Computed values

DFT (r2SCAN) run on Pt7Ca10Si3 (P6_3/mcm, #193) finished: reflectance (450 nm) = 38 %, reflectance (550 nm) = 57 %, reflectance (633 nm) = 62 %, reflectance (650 nm) = 62 %
DFT (r2SCAN) run on Zn6Ag6La (Immm, #71) finished: reflectance (450 nm) = 64 %, reflectance (550 nm) = 71 %, reflectance (633 nm) = 73 %, reflectance (650 nm) = 74 %
DFT (r2SCAN) run on BiZnPd2 (P4/mmm, #123) finished: reflectance (450 nm) = 59 %, reflectance (550 nm) = 61 %, reflectance (633 nm) = 66 %, reflectance (650 nm) = 67 %
DFT (r2SCAN) run on AlZrHf (P6_3/mmc, #194) finished: reflectance (450 nm) = 51 %, reflectance (550 nm) = 51 %, reflectance (633 nm) = 48 %, reflectance (650 nm) = 48 %
DFT (r2SCAN) run on RuMg3Sc4 (P4/mmm, #123) finished: reflectance (450 nm) = 49 %, reflectance (550 nm) = 52 %, reflectance (633 nm) = 55 %, reflectance (650 nm) = 56 %
DFT (r2SCAN) run on Al3Ru4Ge (Pmmm, #47) finished: reflectance (450 nm) = 40 %, reflectance (550 nm) = 28 %, reflectance (633 nm) = 23 %, reflectance (650 nm) = 27 %
DFT (r2SCAN) run on TiRh2Al8 (Immm) finished: reflectance (450 nm) = 50 %, reflectance (550 nm) = 49 %, reflectance (633 nm) = 51 %, reflectance (650 nm) = 51 %
DFT (r2SCAN) run on CaCuZnAl (R3m) finished: reflectance (450 nm) = 48 %, reflectance (550 nm) = 48 %, reflectance (633 nm) = 62 %, reflectance (650 nm) = 64 %
DFT (r2SCAN) run on Pd2Mg5Ca (Immm, #71) finished: reflectance (450 nm) = 70 %, reflectance (550 nm) = 79 %, reflectance (633 nm) = 82 %, reflectance (650 nm) = 83 %
DFT (r2SCAN) run on AuZr2C (Cmcm, #63) finished: reflectance (450 nm) = 44 %, reflectance (550 nm) = 46 %, reflectance (633 nm) = 46 %, reflectance (650 nm) = 46 %
DFT (r2SCAN) run on CuNi3Sr3 (Cmcm, #63) finished: reflectance (450 nm) = 48 %, reflectance (550 nm) = 50 %, reflectance (633 nm) = 51 %, reflectance (650 nm) = 51 %
DFT (r2SCAN) run on ordered YAs0.5P0.5 (R-3m, #166) finished: reflectance (450 nm) = 35 %, reflectance (550 nm) = 35 %, reflectance (633 nm) = 37 %, reflectance (650 nm) = 37 %
DFT (r2SCAN) run on Mo4Ta5 (P-3m1, #164) finished: reflectance (450 nm) = 53 %, reflectance (550 nm) = 55 %, reflectance (633 nm) = 56 %, reflectance (650 nm) = 56 %
DFT (r2SCAN) run on CoW2 (I4/mcm, #140) finished: reflectance (450 nm) = 55 %, reflectance (550 nm) = 57 %, reflectance (633 nm) = 58 %, reflectance (650 nm) = 58 %
r2SCAN+rVV10 run on GdSb (Fm-3m) finished: reflectance (450 nm) = 37 %, reflectance (550 nm) = 39 %, reflectance (633 nm) = 40 %, reflectance (650 nm) = 40 %
DFT (r2SCAN) run on Pt4La4Sr (I4/m, #87) finished: reflectance (450 nm) = 21 %, reflectance (550 nm) = 52 %, reflectance (633 nm) = 65 %, reflectance (650 nm) = 66 %